First-principles data

## orthorhombic magnesium heptaboride (No. 74), Na at an interstitial site
r²SCAN results
remark: with one Mg atom pushed out of its site
V(host + one Na atom) − V(host): 14.0 Å³

## beta-dimagnesium silicate, Na at an interstitial site
r²SCAN results
V(host + one Na atom) − V(host): 20.4 Å³
difference in total cell magnetic moment (with minus without one interstitial Na atom): 0.00 Bohr magnetons